DFT results

1. the aqueous cleavage of the Si-Si bond of Si(SiH3)(OH)2-SiH3 (a cluster model of silicon) by OH⁻, 1 further explicit water, etchant at 1 mol/L, associative path: ωB97M-V/C-PCM//B3LYP-D4 (remark: this method missed its lab check; the change with temperature is unreliable; with so few waters the barrier may be far off) lg(k/s⁻¹) per bond from Eyring theory at 80 °C and c(etchant) = 1 mol/L 6.9
2. GeH₂(OH)–SiH₃ + H2O (aqueous Ge–Si cleavage assisted by H₃PO₄, SiGe cluster model), microsolvated by 3 additional H2O, c(etchant) = 1 mol/L, direct path without an adduct: LC-ωPBE-D3(BJ)/SMD//B3LYP-D4 (remark: this method missed its lab check; the change with temperature is unreliable; ωB97M-V's barriers for Ge and SiGe are far above those from measured etch rates) lg(k/s⁻¹) per bond from Eyring theory at 80 °C and c(etchant) = 1 mol/L -15.1, lg(k/s⁻¹) per bond from Eyring theory at 160 °C and c(etchant) = 1 mol/L -11.8
3. aqueous cleavage of the Sn-O bond of Sn(OH)3-OIn(OH)2(H2O) (a cluster model of an oxide of In, Ga, Zn or Sn, such as IGZO or ITO) by oxalic acid, microsolvated by 3 extra waters, 1 mol/L etchant, metal binds the entering ligand first: PBE0-D3(BJ)/SMD//B3LYP-D4 (remark: this method missed its lab check; the change with temperature is unreliable; the metal has fewer neighbors than in many solids, so may react far more easily than its film; the metal may hold too few waters; ωB97M-V's barriers on metals are below measured ones; forms with a further bridge, which can be much lower, were left out) lg(k/s⁻¹) per bond from Eyring theory at 80 °C and c(etchant) = 1 mol/L 2.6
4. In-O bond breaking by F⁻(aq) in In₂O₃ modeled as an In(OH)₂(H₂O)-OIn(OH)₂(H₂O) cluster, microsolvated by 3 extra waters, 1 mol/L etchant, metal binds the entering ligand first: ωB97M-V/C-PCM//B3LYP-D4 (remark: this method missed its lab check; the change with temperature is unreliable; the metal has fewer neighbors than in many solids, so may react far more easily than its film; the metal may hold too few waters; ωB97M-V's barriers on metals are below measured ones; forms with a further bridge, which can be much lower, were left out) lg(k/s⁻¹) per bond from Eyring theory at 80 °C and c(etchant) = 1 mol/L 7.1
5. the aqueous cleavage of the Si-N bond of SiF3-NHSiH3 (a cluster model of silicon nitride) by water (helped by H2SO4), 3 further explicit waters, etchant at 1 mol/L, its parts already together, associative path: r2SCAN-D4/SMD//B3LYP-D4 (remark: this method missed its lab check; the change with temperature is unreliable; rough, as its top isn't a saddle; ωB97M-V's Si-N barriers are far below those from measured etch rates) log₁₀(k_TST/s⁻¹) per bond (80 °C, [preassociated etchant] = 1 M) 6.5, log₁₀(k_TST/s⁻¹) per bond (160 °C, [preassociated etchant] = 1 M) 5.9
6. Si-N bond breaking by H₂F₃⁻ (aqueous, SiO_xN_y cluster model Si(OSiH₃)₂(NH₂)-NHSiH₃), explicit solvation by 3 further H2O, 1 mol dm⁻³ etchant, by an associative mechanism: LC-ωPBE-D3(BJ)/SMD//B3LYP-D4 (remark: this method missed its lab check; the change with temperature is unreliable; probably overstates the barrier, as another protonated group would leave first; ωB97M-V's Si-N barriers are far below those from measured etch rates) lg(k/s⁻¹) per bond from Eyring theory at 80 °C and c(etchant) = 1 mol/L 5.9
7. cleavage of the Si–Br bond in the Si(SiH₃)₃–Br cluster model of halogen-etched silicon by OH⁻ in aqueous solution, microsolvated by 6 additional H2O, c(etchant) = 1 mol/L, direct path without an adduct: ωB97M-V/C-PCM//B3LYP-D4 (remark: this method missed its lab check; the change with temperature is unreliable; rough, as its top isn't a saddle) lg(k/s⁻¹) per bond from Eyring theory at 80 °C and c(etchant) = 1 mol/L 6.7
8. Zn-Se bond breaking by HF(aq) in ZnSe modeled as a Zn(OH)(H₂O)₂-SeH cluster, microsolvated by 3 extra waters, 1 mol/L etchant, metal binds the entering ligand first: PBE0-D3(BJ)/SMD//B3LYP-D4 (remark: this method missed its lab check; the change with temperature is unreliable; the metal has fewer neighbors than in many solids, so may react far more easily than its film; the metal may hold too few waters; ωB97M-V's barriers on metals are below measured ones) lg(k/s⁻¹) per bond from Eyring theory at 80 °C and c(etchant) = 1 mol/L 4.0
9. the aqueous cleavage of the In-As bond of In(OH)2(H2O)-AsH2 (a cluster model of InAs) by HF, 4 further explicit waters, etchant at 1 mol/L, a path on which the metal first binds the new group: r2SCAN-D4/SMD//B3LYP-D4 (remark: this method missed its lab check; the change with temperature is unreliable; the metal has fewer neighbors than in many solids, so may react far more easily than its film; the metal may hold too few waters; ωB97M-V's barriers on metals are below measured ones) lg(k/s⁻¹) per bond from Eyring theory at 80 °C and c(etchant) = 1 mol/L -0.2
10. Si-O bond-breaking step in wet etching of SiO₂ (modeled by the Si(OSiH₃)₂(OH)-OH cluster) by liquid water, neat H₂O, associative path, 3 added explicit H₂O: PBE0-D3(BJ)/SMD//B3LYP-D4 (remark: this method missed its lab check; the change with temperature is unreliable) lg(k/s⁻¹) per bond from Eyring theory in pure H2O at 80 °C -1.5, lg(k/s⁻¹) per bond from Eyring theory in pure H2O at 160 °C -0.7
11. Ge–H oxidation in Ge(SiH₃)₂(OH)–H (SiGe model cluster) by HO₂⁻(aq), oxidation by a one-step mechanism, 1 mol dm⁻³ etchant, 3 explicit water molecules added: r2SCAN-D4/SMD//B3LYP-D4 (remark: this method missed its lab check; the change with temperature is unreliable; ωB97M-V's barriers for Ge and SiGe are far above those from measured etch rates) lg(k/s⁻¹) per bond from Eyring theory at 80 °C and c(etchant) = 1 mol/L 2.2
12. Si-Ge bond breaking by HF(aq) in SiGe modeled as a Si(GeH₃)(OH)F-GeH₃ cluster, explicit solvation by 3 further H2O, 1 mol dm⁻³ etchant, by an associative mechanism: ωB97M-V/C-PCM//B3LYP-D4 (remark: this method missed its lab check; the change with temperature is unreliable; ωB97M-V's barriers for Ge and SiGe are far above those from measured etch rates) lg(k/s⁻¹) per bond from Eyring theory at 80 °C and c(etchant) = 1 mol/L 2.0
13. Si–Si bond oxidation by H₂O₂ in the presence of HCl in water (SiH₂(SiH₃)-SiH₃ cluster model of Si), 3 extra waters included explicitly, relative to the preassociated etchant at 1 M, single-step oxidation path: LC-ωPBE-D3(BJ)/SMD//B3LYP-D4 (remark: this method missed its lab check) log₁₀(k_TST/s⁻¹) per bond (25 °C, [preassociated etchant] = 1 M) -13.5
14. aqueous oxidation of the Si-Si bond of SiH(OSiH3)(SiH3)-SiH3 (a cluster model of silicon's native oxide) by H2O2 with F⁻, 3 more explicit waters, c(etchant) = 1 mol/L, etchant preassembled, oxidation in multiple steps: PBE0-D3(BJ)/SMD//B3LYP-D4 (remark: this method missed its lab check; the change with temperature is unreliable) log₁₀(k_TST/s⁻¹) per bond (80 °C, [preassociated etchant] = 1 M) 1.0
15. Si-H oxidation in SiH(GeH₃)(OH)-H (SiGe model cluster) by CH3COOOH(aq), stepwise oxidative pathway, 1 M etchant, 3 added explicit waters: LC-ωPBE-D3(BJ)/SMD//B3LYP-D4 (remark: this method missed its lab check; the change with temperature is unreliable) lg(k/s⁻¹) per bond from Eyring theory at 80 °C and c(etchant) = 1 mol/L -7.0
16. Cd-S bond-breaking step in wet etching of CdS (modeled by the Cd(OH)(H₂O)₂-SH cluster) by liquid water, +3 explicit H2O, pure H2O, hydrolysis: PBE0-D3(BJ)/SMD//B3LYP-D4 (remark: this method missed its lab check; the change with temperature is unreliable; the metal has fewer neighbors than in many solids, so may react far more easily than its film; the metal may hold too few waters; ωB97M-V's barriers on metals are below measured ones) lg(k/s⁻¹) per bond from Eyring theory in pure H2O at 80 °C 2.7, lg(k/s⁻¹) per bond from Eyring theory in pure H2O at 160 °C 2.9
17. aqueous Al(OH)₂(H₂O)-NH₂ + OH⁻ reaction (Al–N cleavage, AlN cluster model), reactants plus 3 explicit H2O, etchant conc. 1 M, hydrolysis route: r2SCAN-D4/SMD//B3LYP-D4 (remark: this method missed its lab check; the change with temperature is unreliable; the metal has fewer neighbors than in many solids, so may react far more easily than its film; the metal may hold too few waters; ωB97M-V's barriers on metals are below measured ones) lg(k/s⁻¹) per bond from Eyring theory at 80 °C and c(etchant) = 1 mol/L 11.9
18. Si(OH)₃-H + H₂O₂ + F⁻ reaction in water oxidizing the Si-H bond, 3 more explicit waters, c(etchant) = 1 mol/L, etchant preassembled, oxidation in multiple steps: r2SCAN-D4/SMD//B3LYP-D4 (remark: this method missed its lab check; the change with temperature is unreliable) log₁₀(k_TST/s⁻¹) per bond (80 °C, [preassociated etchant] = 1 M) 2.0
19. Si-C bond-breaking step in wet etching of low-k SiCOH (modeled by the Si(OH)F₂-CH₃ cluster) by H₃PO₄ in water, explicit solvation by 3 further H2O, 1 mol dm⁻³ etchant, by an associative mechanism: LC-ωPBE-D3(BJ)/SMD//B3LYP-D4 (remark: this method missed its lab check; the change with temperature is unreliable) lg(k/s⁻¹) per bond from Eyring theory at 80 °C and c(etchant) = 1 mol/L -13.3, lg(k/s⁻¹) per bond from Eyring theory at 160 °C and c(etchant) = 1 mol/L -10.5
20. reaction in which HCl cleaves the Zr–N bond of ZrF₃-NH₂, a model fragment of an oxidised zirconium nitride surface, in an aqueous medium, 3 extra explicit H2O, [preassociated etchant] = 1 M, via initial coordination of the entering group to the metal: LC-ωPBE-D3(BJ)/SMD//B3LYP-D4 (remark: this method missed its lab check; the change with temperature is unreliable; the metal has fewer neighbors than in many solids, so may react far more easily than its film; the metal may hold too few waters; ωB97M-V's barriers on metals are below measured ones) log₁₀(k_TST/s⁻¹) per bond (80 °C, [preassociated etchant] = 1 M) 6.1
21. aqueous-phase rupture of the Si–O linkage by H₃PO₄ in tin silicate modeled as the cluster Si(OH)₃-OSn(OH)₃, explicit solvation by 3 further H2O, 1 mol dm⁻³ etchant, by an associative mechanism: PBE0-D3(BJ)/SMD//B3LYP-D4 (remark: this method missed its lab check; the change with temperature is unreliable; the metal has fewer neighbors than in many solids, so may react far more easily than its film; the metal may hold too few waters; forms with a further bridge, which can be much lower, were left out) lg(k/s⁻¹) per bond from Eyring theory at 80 °C and c(etchant) = 1 mol/L 4.2, lg(k/s⁻¹) per bond from Eyring theory at 160 °C and c(etchant) = 1 mol/L 5.7
22. Sc-O bond-breaking step in wet etching of Sc₂O₃ (modeled by the ScF₂(H₂O)-OSc(OH)₂(H₂O) cluster) by liquid water, +3 explicit H2O, pure H2O, hydrolysis: r2SCAN-D4/SMD//B3LYP-D4 (remark: this method missed its lab check; the change with temperature is unreliable; the metal has fewer neighbors than in many solids, so may react far more easily than its film; the metal may hold too few waters; ωB97M-V's barriers on metals are below measured ones; forms with a further bridge, which can be much lower, were left out) lg(k/s⁻¹) per bond from Eyring theory in pure H2O at 80 °C 6.4, lg(k/s⁻¹) per bond from Eyring theory in pure H2O at 160 °C 7.3
23. the aqueous cleavage of the Ti-O bond of Ti(OH)3-OTi(OH)3 (a cluster model of TiO2) by HCl, 3 further explicit waters, etchant at 1 mol/L, its parts already together, a path on which the metal first binds the new group: r2SCAN-D4/SMD//B3LYP-D4 (remark: this method missed its lab check; the metal has fewer neighbors than in many solids, so may react far more easily than its film; the metal may hold too few waters; ωB97M-V's barriers on metals are below measured ones; forms with a further bridge, which can be much lower, were left out) log₁₀(k_TST/s⁻¹) per bond (25 °C, [preassociated etchant] = 1 M) 3.1
24. reaction SiF₃-OTi(OH)₃ + H2O assisted by H₃PO₄ (aqueous Si–O cleavage, Ti silicate cluster model), explicit solvation by 3 further H2O, 1 mol dm⁻³ etchant, by an associative mechanism: ωB97M-V/C-PCM//B3LYP-D4 (remark: this method missed its lab check; the change with temperature is unreliable; the metal has fewer neighbors than in many solids, so may react far more easily than its film; the metal may hold too few waters; forms with a further bridge, which can be much lower, were left out) lg(k/s⁻¹) per bond from Eyring theory at 80 °C and c(etchant) = 1 mol/L 3.3, lg(k/s⁻¹) per bond from Eyring theory at 160 °C and c(etchant) = 1 mol/L 3.8
25. the aqueous oxidation of the Ge-Si bond of Ge(SiH3)2(OH)-SiH3 (a cluster model of SiGe) by H2O2 with NH3, 3 further explicit waters, etchant at 1 mol/L, its parts already together, multistep oxidation: ωB97M-V/C-PCM//B3LYP-D4 (remark: this method missed its lab check; the change with temperature is unreliable; ωB97M-V's barriers for Ge and SiGe are far above those from measured etch rates) log₁₀(k_TST/s⁻¹) per bond (80 °C, [preassociated etchant] = 1 M) 2.9
26. the aqueous cleavage of the Si-Si bond of SiF3-Si(OH)3 (a cluster model of silicon) by F⁻, 3 further explicit waters, etchant at 1 mol/L, associative path: r2SCAN-D4/SMD//B3LYP-D4 (remark: this method missed its lab check; the change with temperature is unreliable) lg(k/s⁻¹) per bond from Eyring theory at 80 °C and c(etchant) = 1 mol/L -3.0
27. Zr-N bond breaking at the oxidized surface of zirconium nitride (modeled by the cluster ZrF₃-NHZr(OH)₃) by an aqueous F⁻ etchant, microsolvated by 3 extra waters, 1 mol/L etchant, metal binds the entering ligand first: r2SCAN-D4/SMD//B3LYP-D4 (remark: this method missed its lab check; the metal has fewer neighbors than in many solids, so may react far more easily than its film; the metal may hold too few waters; ωB97M-V's barriers on metals are below measured ones; forms with a further bridge, which can be much lower, were left out) lg(k/s⁻¹) per bond from Eyring theory at 25 °C and c(etchant) = 1 mol/L 0.4
28. aqueous oxidation of the Si-H bond of SiH(CH3)2-H (a cluster model of hydrogen-rich SiC or SiCO) by H2O2, oxidation by a one-step mechanism, 1 mol dm⁻³ etchant, 3 explicit water molecules added: r2SCAN-D4/SMD//B3LYP-D4 (remark: this method missed its lab check; the change with temperature is unreliable; another saddle is lower in this method) lg(k/s⁻¹) per bond from Eyring theory at 80 °C and c(etchant) = 1 mol/L -5.2
29. Si–N bond-breaking reaction of water, assisted by H₃PO₄, with the SiH-NH corner unit of a silicon nitride model cage (Si₄(NH)₆, remaining corners bearing H) in aqueous medium, explicit solvation by 3 further H2O, 1 mol dm⁻³ etchant, by an associative mechanism: LC-ωPBE-D3(BJ)/SMD//B3LYP-D4 (remark: this method missed its lab check; the change with temperature is unreliable; rough, as its top isn't a saddle; ωB97M-V's Si-N barriers are far below those from measured etch rates) lg(k/s⁻¹) per bond from Eyring theory at 80 °C and c(etchant) = 1 mol/L 10.4, lg(k/s⁻¹) per bond from Eyring theory at 160 °C and c(etchant) = 1 mol/L 9.9
30. Ge–O bond rupture upon HF₂⁻ attack on the Ge-silicate model compound GeF₃-OSi(OH)₃ in aqueous media, explicit solvation by 3 further H2O, 1 mol dm⁻³ etchant, by an associative mechanism: PBE0-D3(BJ)/SMD//B3LYP-D4 (remark: this method missed its lab check; the change with temperature is unreliable) lg(k/s⁻¹) per bond from Eyring theory at 80 °C and c(etchant) = 1 mol/L 8.0
31. the aqueous cleavage of the Zn-S bond of Zn(OH)(H2O)2-SH (a cluster model of ZnS) by HCl, 3 further explicit waters, etchant at 1 mol/L, its parts already together, a path on which the metal first binds the new group: r2SCAN-D4/SMD//B3LYP-D4 (remark: this method missed its lab check; the change with temperature is unreliable; the metal has fewer neighbors than in many solids, so may react far more easily than its film; the metal may hold too few waters; ωB97M-V's barriers on metals are below measured ones) log₁₀(k_TST/s⁻¹) per bond (80 °C, [preassociated etchant] = 1 M) 3.4
32. the aqueous cleavage of the Si-H bond of Si(SiH3)3-H (a cluster model of silicon) by HF, 6 further explicit waters, etchant at 1 mol/L, associative path: PBE0-D3(BJ)/SMD//B3LYP-D4 (remark: this method missed its lab check; the change with temperature is unreliable) lg(k/s⁻¹) per bond from Eyring theory at 80 °C and c(etchant) = 1 mol/L -2.2